{"formula": "SiCl2 on the hydroxylated (-111) facet of monoclinic-phase HfO2 bearing both terminal (2.3 nm⁻²) and bridging (2.3 nm⁻²) OH", "case": "molecularly adsorbed at 0.76 per nm²", "xc": "HSE06-D3//r²SCAN+rVV10", "remark": "not checked against measurements; at best metastable, as a reacted form is lower in r2SCAN+rVV10", "adsorption energy, negative when adsorption is favourable [eV]": -1.88}
{"formula": "amorphous SiO2 surface carrying 4.1 × 10¹⁴ OH/cm²", "case": "band of the rock of CH3 bonded to O (4 modes per cell) at the reacting site after the step O-H* + Si(nPr)(OMe)3 → O-Si(nPr)(OMe)2* + MeOH, cell area 1.5 nm²", "xc": "PBEsol", "remark": "not checked against measurements; one small patch, and a learned potential made the glass; the product may have lower forms", "IR band intensity per simulation cell (electric field along the surface normal) [km/mol]": 71}
{"formula": "gaseous Ti(vinyl)Cl3⁺", "case": "doublet, rearranged, cation of: trichloro(vinyl)titanium", "xc": "ωB97X-D3(BJ)", "Hirshfeld charge on Ti [e]": 0.51, "minimum Hirshfeld atomic charge q(Cl) [e]": -0.06, "most positive stockholder (Hirshfeld) charge of any Cl atom [e]": 0.25, "unpaired spin population on titanium from Hirshfeld analysis": 0.95, "minimum Hirshfeld atomic spin population ρ_s(Cl)": -0.01, "highest Hirshfeld-partitioned spin population at a single Cl center": 0.02}
{"formula": "the gas-phase reaction Zn(OiPr)2 → ZnH(OiPr) + Me2CO", "xc": "PBE0-D3(BJ)", "remark": "not checked against measurements", "ΔH‡ (298 K), one step [kJ mol⁻¹]": 131.2, "entropy of activation at 298 K and 1 bar (one step) [J/(mol K)]": -11}
{"formula": "β-Si3N4 (0001) with surface densities of 6.0 nm⁻² for NH2 and 6.0 nm⁻² for NH", "case": "C atom (in C6H15O3Si; bonded to 3 H and C; one of 3 alike) of the adsorbed product of the step N-H* + Si(OEt)4 → N-Si(OEt)3* + EtOH, surface coverage 0.67 nm⁻²", "xc": "HSE06 ΔSCF on r²SCAN+rVV10 geometries", "remark": "not checked against measurements; the product may have lower forms", "core-level C 1s binding-energy shift (relative to C bonded to 3 H and C in gaseous Si(OEt)4) [eV]": -1.11}
{"formula": "reduced-density amorphous InGaZnO4 (ρ = 5.53 g cm⁻³)", "case": "Zn atom (bonded to 4 O; 2.90 Å from the defect) at interstitial H (charge -1; as a hydroxyl; nearest metals In at 2.5 Å, Ga at 2.6 Å, In at 2.8 Å, In at 2.8 Å and Zn at 2.9 Å)", "xc": "r²SCAN", "remark": "not checked against measurements; a learned potential made the glass; it may ionize in a larger cell; metals trap two of the electrons, and in HSE06 such forms are almost never as stable as charge +1; without the cell's charged background, about 0.2 eV higher per unit of positive charge; with the core hole its sign may differ", "initial-state Zn 1s core-level shift (CLS) from the mean Zn binding energy in the defect-free film [eV]": -0.02, "defect-induced initial-state shift in the Zn 1s binding energy of the same atom [eV]": -0.20}
{"formula": "gallium(III) arsenide", "sg": "F-43m, No. 216", "case": "Ga substituting for As at the As core of a 90° Shockley partial, Burgers vector 1/6⟨112⟩, line along ⟨110⟩, glide plane (111), core structure: glide set, with the double-period reconstruction, one defect per 16.0 Å of line", "xc": "HSE06 on r²SCAN geometries", "remark": "the same calculation in r2SCAN missed its lab check in Si; includes the potential of a charged line, which depends on the cell", "binding energy to the dislocation (positive = attractive) for a mid-gap Fermi level, charge state -2 at the core and -1 in the bulk [eV]": 1.92, "E_b to the dislocation (q = -1, E_b > 0 attractive) [eV]": 1.76, "E_b to the dislocation (q = -2, E_b > 0 attractive) [eV]": 1.97}
{"formula": "α-germanium monoselenide", "case": "interstitial nitrogen atom (N_i)", "xc": "DD-RSH-CAM", "remark": "a charge may not be stable; a lower state may be missing; a further charge may be stable; this method missed its lab check", "lowest stable charge state q [e]": -3}